First-principles data

[r2SCAN+SOC] CuMg2InSe4 [No. 8], conduction-band electrons (remark: The undoped crystal's own electrons and holes change the coefficient by 10 μV/K or more up to 10¹⁸ per cm³ at 600 K and up to 10¹⁹ at 900 K, and the second set's often at heavier doping and lower temperature too. Those values hang on the gap, and on giving electrons and holes the same relaxation time. r2SCAN usually makes a gap too narrow. HSE06 gives these bands a gap of 1.02 eV): Seebeck coefficient (1e+18 cm⁻³ doping, 900 K) = -124 μV/K, Seebeck coefficient (1e+19 cm⁻³ doping, 900 K) = -143 μV/K, Seebeck coefficient (1e+20 cm⁻³ doping, 900 K) = -87 μV/K
[HSE06+SOC] strontium oxyorthosilicate [No. 130], holes: Seebeck coefficient (1e+18 cm⁻³ doping, 900 K) = 867 μV/K, Seebeck coefficient (1e+19 cm⁻³ doping, 900 K) = 669 μV/K, Seebeck coefficient (1e+20 cm⁻³ doping, 900 K) = 470 μV/K, Seebeck coefficient (1e+21 cm⁻³ doping, 900 K) = 271 μV/K
[HSE06+SOC] ScPtP [No. 62], conduction-band electrons: Seebeck coefficient (1e+18 cm⁻³ doping, 900 K) = -22 μV/K, Seebeck coefficient (1e+19 cm⁻³ doping, 900 K) = -23 μV/K, Seebeck coefficient (1e+20 cm⁻³ doping, 900 K) = -34 μV/K, Seebeck coefficient (1e+21 cm⁻³ doping, 900 K) = -49 μV/K
[r2SCAN+SOC] CuMg14AlO16 [No. 47], conduction-band electrons: Seebeck coefficient (1e+18 cm⁻³ doping, 900 K) = -511 μV/K, Seebeck coefficient (1e+19 cm⁻³ doping, 900 K) = -316 μV/K, Seebeck coefficient (1e+20 cm⁻³ doping, 900 K) = -139 μV/K